Calculated properties

The etch step (*O)SiF3 + HF(g) + NH3(g) → *OH + NH3(g) + SiF4(g) (HF breaking the last Si-O back bond, with NH3 as the proton's relay; once the site has reacted with 2 HF) on α-cristobalite SiO2(101) surface with a coverage of 4.9 F/nm² (periodic slab with a lateral area of 1.63 nm²) was studied in r2SCAN+rVV10 (remark: the saddle covers only a later part of the step; charges from the smooth valence density), where its transition-state Bader charge q of the reacting silicon atom equals 3.29 e, its transition-state Bader charge q of the reacting oxygen atom equals -1.51 e, its transition-state Bader charge q of the reacting fluorine atom equals -0.83 e and its transition-state Bader charge q of the reacting nitrogen atom equals -1.32 e.